Calculated properties

| compound | symmetry | method | remark | lowest optical phonon at the zone centre (negative if imaginary) [cm⁻¹] |
|---|---|---|---|---|
| HgMnS₂ | Pmc2₁ | PET-OMat-S (machine-learned potential) | not the ground state | 22.97 |